DFT results

[r2SCAN meta-GGA] (021)-oriented Cu5Mg13Y5 surface (Cmcm, #63), top layer Mg, then MgCu and, on the other side, top layer Mg, then Mg and YMg2Cu: γ_avg = 1.06 J m⁻², mean direction-averaged surface stress (tensile positive) = 0.6 N/m
[r2SCAN meta-GGA] barium manganese arsenide (BaMn2As2) (I4/mmm, #139), (101) surface plane, top layer As, then Mn: μ_loc (topmost Mn atoms) = 4.02 μ_B
[HSE06 hybrid DFT] wurtzite gallium mononitride (P63mc, #186), Ca-vacancy pair (Ca_Ga–V_Ga) (remark: Ca_Ga–v_Ga(+2) can rearrange into a lower defect; the host may rearrange around Ca_Ga–v_Ga(+2); Ca_Ga–v_Ga can rearrange into a lower defect): E_bind (positive = bound) for p-type limit, E_F = E_v = 2.64 eV
[r2SCAN+rVV10] NaCl-type praseodymium monoarsenide, dilute Si impurity (remark: it replaces As): enthalpy of solution at saturation = 0.81 eV, ΔV on adding the solute = 0.1 Å³ per solute atom
[r2SCAN+rVV10] HgZn3Te4 (Pmn21), (110) surface, ending in ZnTe over Te, from the bulk band edges: ionisation energy = 5.2 eV
[HSE06 hybrid DFT] monoclinic ZrO2 (P21/c), interstitial F next to interstitial F (remark: the host may rearrange around F_i–F_i(0)): (0/2-) transition level above the valence band = 2.21 eV, (0/2-) transition level below the conduction band = 3.00 eV
[r2SCAN+rVV10] AgIn3P2Se2 (P-4m2, #115), electron self-trapping (remark: no self-trapped carrier was found): E_trap = 0.00 eV
[r2SCAN+U] (111)-oriented Ba2CoO6U surface (Fm-3m, #225), top layer half a plane of Co, then BaO3, from the bulk band edges: CBM depth below vacuum = 2.7 eV